Formula, Case, Functional, Remark, Highest temperature of the ALD window (scanned from 50 to 400 °C) [°C]
"thermal ALD of TiN on N/Ti-terminated TiN(100) from Ti(CH3)Cl3, then (CH3)2NNH2", "doses: 10 Pa for 2 s then 100 Pa for 10 s, with 5 s purges", a mean-field microkinetic model on rev-vdW-DF2 (worse than guessing on published processes), "this model missed its lab check; the model lacks some of a nitride's states, so a lack of growth may be false; growth from the precursor alone may be false; the model has no sink for the precursor's carbon, so any that stays limits growth; no sign that the precursor is stable; the precursor may go on decomposing, so the real window may end far lower; by-products leave only because the model's crowding weakens their binding", 400
NiSi-on-NiSi(111) thermal ALD (Ni/Si-terminated surface) with Ni(EtCp)2 and SiH₄ dosed in that order, "doses: 10 Pa for 2 s then 100 Pa for 10 s, with 5 s purges", a mean-field microkinetic model on rev-vdW-DF2 (worse than guessing on published processes), "this model missed its lab check; growth from the precursor alone may be false; the model has no sink for the precursor's carbon, so any that stays limits growth; no sign that the precursor is stable", 100